Computed values

When the gas-phase protolysis GeCl2(OH)2 + H2O → GeCl(OH)3 + HCl is calculated with ωB97X-D3(BJ), the Δ<sub>r</sub>S(298 K, 1 bar) is 0.4 J/(mol K) and the zero-point vibrational energy contribution to the heat of reaction is -5.5 kJ/mol. When the gas-phase ligand exchange Co(acac)2 + SiH(CH3)3 → CoH(acac) + Si(CH3)3(OC(CH3)(CHC(CH3)(O))) (acac: acetylacetonate) is calculated with ωB97X-D3(BJ), the Δ<sub>r</sub>S(298 K, 1 bar) is 41.8 J/(mol K) and the zero-point vibrational energy contribution to the heat of reaction is -6.1 kJ/mol.